DD-r²SCANH with spin-orbit coupling gives BaSrMgWO₆ (space group No. 129) a difference between the lowest direct and fundamental band gaps (E_dir − Eg) in DD-r2SCANH of 0.00 eV.
DD-r²SCANH with spin-orbit coupling predicts that BaTe₂O₆ (space group No. 63) has a difference between the lowest direct and fundamental band gaps (E_dir − Eg) in DD-r2SCANH of 0.71 eV.
DD-r²SCANH with spin-orbit coupling gives BaLaAuS₃ (space group No. 63) a difference between the lowest direct and fundamental band gaps (E_dir − Eg) in DD-r2SCANH of 0.16 eV.
DD-r²SCANH predicts that LiHo₃GeS₇ (space group No. 173) (remark: 4f levels left out) has a difference between the lowest direct and fundamental band gaps (E_dir − Eg) in DD-r2SCANH of 0.03 eV.
DD-r²SCANH with spin-orbit coupling gives Sr6Y2Al4O15 (space group P2/c) a difference between the lowest direct and fundamental band gaps (E_dir − Eg) in DD-r2SCANH of 0.00 eV.
DD-r²SCANH with spin-orbit coupling gives KCdGeAs₂ (space group No. 2) a difference between the lowest direct and fundamental band gaps (E_dir − Eg) in DD-r2SCANH of 0.12 eV.
DD-r²SCANH with spin-orbit coupling gives AgAl₃As₂Se₂ (space group No. 115) a difference between the lowest direct and fundamental band gaps (E_dir − Eg) in DD-r2SCANH of 0.00 eV.
DD-r²SCANH with spin-orbit coupling gives Cd₂GeSiP₄ (space group No. 82) a difference between the lowest direct and fundamental band gaps (E_dir − Eg) in DD-r2SCANH of 0.00 eV.
DD-r²SCANH with spin-orbit coupling gives CaGa2SnN4 (space group I-42m) a difference between the lowest direct and fundamental band gaps (E_dir − Eg) in DD-r2SCANH of 0.00 eV.
DD-r²SCANH with spin-orbit coupling predicts that wurtzite ZnS (space group P63mc) has a difference between the lowest direct and fundamental band gaps (E_dir − Eg) in DD-r2SCANH of 0.00 eV.
DD-r²SCANH with spin-orbit coupling predicts that SrZn₂P₂ (space group No. 164) has a difference between the lowest direct and fundamental band gaps (E_dir − Eg) in DD-r2SCANH of 0.24 eV.
DD-r²SCANH with spin-orbit coupling predicts that ilmenite-type MgSnO₃ (space group No. 148) has a difference between the lowest direct and fundamental band gaps (E_dir − Eg) in DD-r2SCANH of 0.21 eV.